First-principles data

cubic N2O4 (space group Im-3) by r2SCAN+rVV10 => computed band gap 3.15 eV
Hf2Al4C5 (space group R-3m) by DFT-r2SCAN => computed band gap 0.00 eV
AgAlP2S6 (space group P2/c) by HSE06+D3 => computed band gap 3.05 eV
Ga2GeTe (space group I-42d) by G0W0 with spin-orbit coupling => computed band gap 1.01 eV